Simulation summary

When CoCu$_{5}$ (space group Cmmm) (5 GPa) is calculated with WC, the density of electronic states g(E) within roughly 0.2 eV on either side of the Fermi level is 0.815 states/eV per atom, the spin polarisation near the Fermi level is -61.63 % and the largest local magnetic moment (spin contribution) is 1.188 Bohr magnetons.
When AgSnSb (space group P3m1) ((0001) biaxial strain, ε$_{∥}$ = +1%, ε$_{⊥}$ = 0) is calculated with DFT-r2SCAN, the density of electronic states g(E) within roughly 0.2 eV on either side of the Fermi level is 0.426 states/eV per atom, the avg. Fermi velocity v$_{F}$ is 8.335 10⁵ m/s, the total energy per atom referenced to zero strain is 1.603 meV/atom and the average in-plane stress (σ$_{xx}$ + σ$_{yy}$)/2 (tensile > 0) is 1.048 GPa.
When IrGe$_{2}$ (space group Fm$\bar{3}$m) is calculated with DFT-PBEsol, the density of electronic states g(E) within roughly 0.2 eV on either side of the Fermi level is 0.408 states/eV per atom, the avg. Fermi velocity v$_{F}$ is 7.216 10⁵ m/s, the modulus of rigidity (Hill average) is 25.96 GPa, the VRH Young's modulus is 73.86 GPa, the C11 is 189.3 GPa and the C12 is 144.1 GPa.
We ran DFT-r2SCAN on KU$_{2}$Te$_{6}$ (space group Immm) and found that its density of electronic states g(E) within roughly 0.2 eV on either side of the Fermi level is 0.403 states/eV per atom, its spin polarisation near the Fermi level is 75.35 % and its largest local magnetic moment (spin contribution) is 2.327 Bohr magnetons.